Calculations on Os (space group P63/mmc) with PET-OMAD-S (machine-learned potential) (remark: without LO-TO splitting) yield a highest optical phonon frequency at Γ of 225 cm-1.